Compound & Symmetry & System & Functional & Atomic volume [Å³/atom] \\
\hline
Li6PO5I & F-43m & - & GGA-PBEsol & 11.4 \\
HfNi & P4/nmm & - & SOGGA & 15.5 \\
LuC8 & P6/mmm & - & r²SCAN & 10.0 \\
CaLaNi2Si4 & Amm2 & (100) biaxial strain, ε = +3% & HSE & 18.0 \\
Zr2Ru3PtSi3 & Amm2 & - & MACE-MPA-0 (machine-learned potential) & 15.3 \\
Ba2CaSr3F6 & C2/m & - & optPBE-vdW & 26.7 \\
VCr3 & Immm & - & MACE-MPA-0 (machine-learned potential) & 12.2 \\
NbIrPb & F-43m & - & r2SCANh & 20.6 \\
SnSi3Ge4 & P3m1 & - & GGA-PBEsol & 22.9 \\
NaLiCdTiO4 & I-4 & -3% biaxial strain in the (001) plane & CHGNet 0.3.0 (machine-learned potential) & 13.9 \\
In3B2As5 & Imm2 & - & PET-OMat-S+D3(BJ) (machine-learned potential) & 21.5 \\
Hg5S4Te & I-4m2 & - & Stillinger-Weber (force field) & 26.6 \\
CSi3Ge4 & R3m & - & GGA-PBEsol & 19.0 \\
GaAl5P6 & P3m1 & - & r²SCAN & 20.5 \\
Ba2SnBi & P4/mmm & - & HSE & 37.6 \\
Li2AgAsS4 & I-42m & +3% biaxial strain in the (100) plane & GGA-PBEsol & 20.7 \\